DFT results

Er-substituted polar orthorhombic Hf0.5Zr0.5O2 with Er on 6.25% of cation sites and 1.56% of the O sites vacant to compensate it, lattice-matched to the polar phase's (111) plane under -2% biaxial strain, own minimum-energy orientation, cation disorder from a single Hf15Zr15Er2O63 SQS
functional: r²SCAN+rVV10
remark: not checked against measurements
energy above the polar Pca2_1 film: -0.6 meV per formula unit

polar orthorhombic (Pca21) ZrO2 with Ce on 12.5% of the cation sites, clamped to the polar phase's (111) plane at 0% biaxial strain, in its own lowest orientation, one quasi-random Zr28Ce4O64 cell
functional: DFT (LDA)
remark: not checked against measurements
energy above the polar Pca2_1 film: 0.0 meV per formula unit

polar orthorhombic (Pca21) HfO2 with Ba on 6.25% of the cation sites and compensating vacancies on 3.12% of the O sites, clamped to the polar phase's (001) plane at 0% biaxial strain, in its own lowest orientation, one quasi-random Hf30Ba2O62 cell
functional: DFT-r2SCAN
remark: not checked against measurements
energy above the polar Pca2_1 film: 0.0 meV per formula unit

Pca2₁ Hf0.5Zr0.5O2, lattice-matched to the polar phase's (011) plane under -1% biaxial strain, own minimum-energy orientation, cation disorder from a single Hf16Zr16O64 SQS
functional: DFT (LDA)
remark: not checked against measurements
energy above the polar Pca2_1 film: 0.0 meV per formula unit

P21/c HfO2 with 6.25% of the cations replaced by Y, charge-balanced by O vacancies at 1.56% site concentration, lattice-matched to the polar phase's (111) plane under +3% biaxial strain, own minimum-energy orientation, cation disorder from a single Hf30Y2O63 SQS
functional: HSE06 on r²SCAN+rVV10 geometries
remark: not checked against measurements
energy above the polar Pca2_1 film: -35.8 meV per formula unit

polar orthorhombic (Pca21) HfO2 with In on 6.25% of the cation sites and compensating vacancies on 1.56% of the O sites, clamped to the polar phase's (111) plane at 0% biaxial strain, in its own lowest orientation, one quasi-random Hf30In2O63 cell
functional: HSE06 on r²SCAN+rVV10 geometries
remark: not checked against measurements
energy above the polar Pca2_1 film: 0.0 meV per formula unit

antipolar orthorhombic (Pbca) HfO2 with Ca on 6.25% of the cation sites and compensating vacancies on 3.12% of the O sites, clamped to the polar phase's (001) plane at +2% biaxial strain, in its own lowest orientation, one quasi-random Hf30Ca2O62 cell
functional: DFT (LDA)
remark: not checked against measurements
energy above the polar Pca2_1 film: -36.7 meV per formula unit

lanthanum-doped tetragonal HfO2 (space group P42/nmc) with La on 6.25% of its cation sites and compensating vacancies on 1.56% of its O sites, lattice-matched to the polar phase's (001) plane under 0% biaxial strain, own minimum-energy orientation, cation disorder from a single Hf30La2O63 SQS
functional: HSE06 on r²SCAN+rVV10 geometries
remark: the same calculation in r2SCAN+rVV10 missed its lab check; the tetragonal cell is distorted, and is tetragonal only on average
energy above the polar Pca2_1 film: 48.6 meV per formula unit

t-phase HfO2 (space group P42/nmc) with 12.5 cation% Ti, lattice-matched to the polar phase's (111) plane under 0% biaxial strain, own minimum-energy orientation, cation disorder from a single Hf28Ti4O64 SQS
functional: DFT-PBEsol
remark: the same calculation in r2SCAN+rVV10 missed its lab check; the tetragonal cell is distorted, and is tetragonal only on average
energy above the polar Pca2_1 film: 28.7 meV per formula unit

Hf0.5Zr0.5O2 with the monoclinic P21/c structure and dual cation substitution by Y (6.25%) and Ta (6.25%), lattice-matched to the polar phase's (001) plane under 0% biaxial strain, own minimum-energy orientation, cation disorder from a single Hf14Zr14Y2Ta2O64 SQS
functional: r²SCAN+rVV10
remark: not checked against measurements
energy above the polar Pca2_1 film: -27.8 meV per formula unit

beryllium-doped tetragonal Hf0.5Zr0.5O2 (space group P42/nmc) with Be on 3.12% of its cation sites and compensating vacancies on 1.56% of its O sites, lattice-matched to the polar phase's (001) plane under -2% biaxial strain, own minimum-energy orientation, cation disorder from a single Zr16Hf15BeO63 SQS
functional: r²SCAN+rVV10
remark: this method missed its lab check
energy above the polar Pca2_1 film: 13.3 meV per formula unit

antipolar orthorhombic (Pbca) HfO2 with Y on 6.25% of the cation sites and Nb on 6.25% of the cation sites, clamped to the polar phase's (001) plane at 0% biaxial strain, in its own lowest orientation, one quasi-random Hf28Y2Nb2O64 cell
functional: r²SCAN+rVV10
remark: not checked against measurements
energy above the polar Pca2_1 film: -16.5 meV per formula unit

antipolar orthorhombic (Pbca) HfO2 with Gd on 6.25% of the cation sites and compensating vacancies on 1.56% of the O sites, clamped to the polar phase's (111) plane at +2% biaxial strain, in its own lowest orientation, one quasi-random Hf30Gd2O63 cell
functional: DFT (LDA)
remark: not checked against measurements
energy above the polar Pca2_1 film: -8.8 meV per formula unit

monoclinic (P21/c) HfO2 with Be on 3.12% of the cation sites and compensating vacancies on 1.56% of the O sites, clamped to the polar phase's (111) plane at +2% biaxial strain, in its own lowest orientation, one quasi-random Hf31BeO63 cell
functional: HSE06 on r²SCAN+rVV10 geometries
remark: not checked against measurements
energy above the polar Pca2_1 film: -4.9 meV per formula unit

t-phase HfO2 (space group P42/nmc) with 12.5 cation% Ce, lattice-matched to the polar phase's (111) plane under -2% biaxial strain, own minimum-energy orientation, cation disorder from a single Hf28Ce4O64 SQS
functional: DFT-PBEsol
remark: the same calculation in r2SCAN+rVV10 missed its lab check; the tetragonal cell is distorted, and is tetragonal only on average
energy above the polar Pca2_1 film: 18.6 meV per formula unit

vacancy-compensated Er-doped HfO2 in the antipolar Pbca structure, 6.25% Er on cation sites, 1.56% V_O on O sites, lattice-matched to the polar phase's (001) plane under +2% biaxial strain, own minimum-energy orientation, cation disorder from a single Hf30Er2O63 SQS
functional: DFT-r2SCAN
remark: not checked against measurements
energy above the polar Pca2_1 film: -19.2 meV per formula unit

P21/c HfO2 with 12.5% of the cations replaced by Al, charge-balanced by O vacancies at 3.12% site concentration, lattice-matched to the polar phase's (001) plane under -2% biaxial strain, own minimum-energy orientation, cation disorder from a single Hf28Al4O62 SQS
functional: DFT-PBEsol
remark: not checked against measurements; a more distorted form of the stress-free polar phase is lower
energy above the polar Pca2_1 film: -78.1 meV per formula unit

monoclinic P21/c HfO2 doped with 6.25% Ti on the cation sites, lattice-matched to the polar phase's (001) plane under 0% biaxial strain, own minimum-energy orientation, cation disorder from a single Hf30Ti2O64 SQS
functional: HSE06 on r²SCAN+rVV10 geometries
remark: not checked against measurements
energy above the polar Pca2_1 film: -60.9 meV per formula unit

vacancy-compensated Be-doped ZrO2 in the antipolar Pbca structure, 3.12% Be on cation sites, 1.56% V_O on O sites, lattice-matched to the polar phase's (001) plane under 0% biaxial strain, own minimum-energy orientation, cation disorder from a single Zr31BeO63 SQS
functional: DFT-PBEsol
remark: not checked against measurements
energy above the polar Pca2_1 film: -10.2 meV per formula unit

antipolar o-Hf0.5Zr0.5O2 (Pbca) with 3.12% anion-site N doping compensated by V_O on 1.56% of O sites, lattice-matched to the polar phase's (111) plane under 0% biaxial strain, own minimum-energy orientation, cation disorder from a single Hf16Zr16O61N2 SQS
functional: DFT-PBEsol
remark: not checked against measurements
energy above the polar Pca2_1 film: -9.6 meV per formula unit

P21/c Hf0.5Zr0.5O2 with 6.25% of the cations replaced by Sr, charge-balanced by O vacancies at 3.12% site concentration, lattice-matched to the polar phase's (001) plane under 0% biaxial strain, own minimum-energy orientation, cation disorder from a single Hf15Zr15Sr2O62 SQS
functional: HSE06 on r²SCAN+rVV10 geometries
remark: not checked against measurements
energy above the polar Pca2_1 film: -31.4 meV per formula unit

P21/c ZrO2 with 3.12% of the cations replaced by Zn, charge-balanced by O vacancies at 1.56% site concentration, lattice-matched to the polar phase's (001) plane under +2% biaxial strain, own minimum-energy orientation, cation disorder from a single Zr31ZnO63 SQS
functional: HSE06 on r²SCAN+rVV10 geometries
remark: not checked against measurements
energy above the polar Pca2_1 film: -96.7 meV per formula unit

Sr-substituted polar orthorhombic Hf0.5Zr0.5O2 with Sr on 3.12% of cation sites and 1.56% of the O sites vacant to compensate it, lattice-matched to the polar phase's (001) plane under 0% biaxial strain, own minimum-energy orientation, cation disorder from a single Zr16Hf15SrO63 SQS
functional: DFT (LDA)
remark: not checked against measurements
energy above the polar Pca2_1 film: 0.0 meV per formula unit

tetragonal (P42/nmc) ZrO2 with La on 12.5% of the cation sites and compensating vacancies on 3.12% of the O sites, clamped to the polar phase's (001) plane at +2% biaxial strain, in its own lowest orientation, one quasi-random Zr28La4O62 cell
functional: r²SCAN+rVV10
remark: this method missed its lab check; the polar phase is strongly distorted; the tetragonal cell is distorted, and is tetragonal only on average
energy above the polar Pca2_1 film: -31.2 meV per formula unit

Al+Ta co-substituted Hf0.5Zr0.5O2 with the tetragonal P42/nmc structure (cation-site fractions: 6.25% Al, 6.25% Ta), lattice-matched to the polar phase's (001) plane under 0% biaxial strain, own minimum-energy orientation, cation disorder from a single Hf14Zr14Al2Ta2O64 SQS
functional: DFT-r2SCAN
remark: the same calculation in r2SCAN+rVV10 missed its lab check; the tetragonal cell is distorted, and is tetragonal only on average
energy above the polar Pca2_1 film: 17.3 meV per formula unit

ZrO2 with the monoclinic P21/c structure and dual cation substitution by La (6.25%) and Nb (6.25%), lattice-matched to the polar phase's (001) plane under 0% biaxial strain, own minimum-energy orientation, cation disorder from a single Zr28La2Nb2O64 SQS
functional: DFT (LDA)
remark: not checked against measurements
energy above the polar Pca2_1 film: -15.7 meV per formula unit

monoclinic (P21/c) Hf0.5Zr0.5O2 with Zn on 3.12% of the cation sites and compensating vacancies on 1.56% of the O sites, clamped to the polar phase's (001) plane at 0% biaxial strain, in its own lowest orientation, one quasi-random Zr16Hf15ZnO63 cell
functional: HSE06 on r²SCAN+rVV10 geometries
remark: not checked against measurements
energy above the polar Pca2_1 film: -54.5 meV per formula unit

centrosymmetric orthorhombic (Pbcn) Hf0.5Zr0.5O2 with Ti dopants on 12.5% of the metal sites, lattice-matched to the polar phase's (001) plane under 0% biaxial strain, own minimum-energy orientation, cation disorder from a single Hf14Zr14Ti4O64 SQS
functional: DFT-r2SCAN
remark: not checked against measurements
energy above the polar Pca2_1 film: 33.8 meV per formula unit